orthorhombic Ti4CSb2 (Pbam) by r²SCAN → density of states at the Fermi level 0.68 per eV per atom
monoclinic TaTi3Sc2N6 (C2/m) by r²SCAN → incompressibility 276 GPa
trigonal MnCd2Te3 (P3m1) by r2SCAN+rVV10 → volume per atom 33.4 Å3/atom
monoclinic Ga2ZnBa2 (C2/m) by r²SCAN → 5p orbital population per Ba atom (occupied states) 5.9, barium 5p band centre (filled states only, Fermi level at zero) -13.95 eV, 3d orbital population per Zn atom (occupied states) 10, zinc 3d band centre (filled states only, Fermi level at zero) -7.18 eV, 4s orbital population per Ga atom (occupied states) 1.5, gallium 4s band centre (filled states only, Fermi level at zero) -5.86 eV
Hf2NiAl3 (P63/mmc) by r²SCAN → Ni–Al nearest-neighbor distance 2.54 Å, Hf–Al nearest-neighbor distance 2.97 Å
orthorhombic FeCa4N4 (Ibca) by r²SCAN → main component V_zz of the EFG tensor at Fe -4.66 ×10²¹ V/m², asymmetry parameter of the electric field gradient at Fe 0.43
orthorhombic C12H24Si3 (Fdd2) by r2SCAN+rVV10 → ΔH_f -0.11 eV atom⁻¹
monoclinic C10H20Br2GeS4 (P2/c) by r2SCAN+rVV10 → electron band mass 1.10 m_e
hexagonal Sn6Ag4Ba (P-6m2) by r²SCAN → optical reflectivity R at 450 nm 70 %, optical reflectivity R at 550 nm 72 %, optical reflectivity R at 633 nm 73 %, optical reflectivity R at 650 nm 74 %
Zr2TaZn (P4/mmm) by r²SCAN → ΔH_f -0.06 eV atom⁻¹
trigonal Nb6Cr3O11 (P-3m1) by r2SCAN+U → chromium 3d density of states at the Fermi energy per eV per chromium atom 0.67, niobium 4d density of states at the Fermi energy per eV per niobium atom 0.26, oxygen 2p density of states at the Fermi energy per eV per oxygen atom 0.052
rhombohedral AmCsS2 (R-3m) by r2SCAN+rVV10 → wavelength of the reflectance dip 400 nm, R at the reflectance dip 16 %
Rb2Co2NpS4 (C2/m) by r²SCAN → computed energy band gap 0.00 eV
triclinic (VO)3(AsO4)2·2H2O (P-1) by HSE06 → largest sphere-integrated V moment magnitude 0.77 Bohr magnetons, largest sphere-integrated O moment magnitude 0.12 Bohr magnetons
rhombohedral Al4Ac3LaO12 (R-3m) by HSE06 → computed band-gap energy (incl. SOC) 5.20 eV
triclinic C14H12BrNO (P-1) by r2SCAN+rVV10 → energy offset between the first and second valence bands 0.05 eV
triclinic C22H28I4N4O2PtS2 (P-1) by HSE06 → computed energy band gap 2.35 eV
cubic TiSe2 (Fd-3m) by r²SCAN → ΔH_f -1.28 eV atom⁻¹
trigonal Nb6BiTe8 (P-3) by r²SCAN → ΔH_f -0.44 eV atom⁻¹
tetragonal Co6Ge2C (P4/mmm) by r²SCAN → 2p orbital population per C atom (occupied states) 3.4, carbon 2p band centre (filled states only, Fermi level at zero) -6.29 eV
monoclinic Rb2TeO3 (C2/m) by r²SCAN → 4p orbital population per Rb atom (occupied states) 6.0, band center ε_4p − E_VBM of occupied Rb states -9.14 eV, 5s orbital population per Te atom (occupied states) 1.2, band center ε_5s − E_VBM of occupied Te states -7.82 eV, 5p orbital population per Te atom (occupied states) 2.1, band center ε_5p − E_VBM of occupied Te states -3.39 eV
RaFeO3 (R3m) by r2SCAN+U → largest on-site spin moment (sphere-integrated) 3.81 Bohr magnetons
monoclinic SnIn2Se4 (C2/m) by r2SCAN+rVV10 → interband part of Im ε(ω) at a photon energy of 3 eV 11, interband part of Im ε(ω) at a photon energy of 5 eV 8.3
W2CrMn3 (R-3m) by r²SCAN → average atomic basin volume of tungsten from Bader analysis 16.8 Å³, average atomic basin volume of chromium from Bader analysis 10.7 Å³, average atomic basin volume of manganese from Bader analysis 11.3 Å³